{"formula": "clean Co(0001) surface", "case": "etch step CF4(g) → CF3 (near the surface, with no covalent bond to it) + F (on 3 Co) (CF4 breaking its C-F bond), 0.84 nm² cell", "xc": "r2SCAN+rVV10", "r(F-C) at the TS, bond broken [Å]": 1.89, "lower bound on the imaginary-mode wavenumber of the transition state [1/cm]": 431}
{"formula": "bare rutile SnO2(110)", "case": "etch step CH2F2(g) → CH2F (on 1 O and 1 Sn) + F (on 1 Sn) (CH2F2 breaking its C-F bond), 1.29 nm² cell", "xc": "r2SCAN+rVV10", "remark": "sensitive to the slab's thickness", "scissile F–C bond length in the transition structure [Å]": 1.99, "lower bound for the imaginary wavenumber at the transition state [1/cm]": 281}